Simulation summary

compound & space group & functional & D(E) averaged from about 0.2 eV below to about 0.2 eV above EF [states/eV per atom] \\
\hline
Pd3Sr2 & Immm & BEEF-vdW & 0.372 \\